Simulation summary

Ba<sub>2</sub>Mn<sub>3</sub>GaAs<sub>4</sub> (No. 21) by DFT-r2SCAN → modulus of elasticity in shear 25 GPa, modulus of elasticity 63 GPa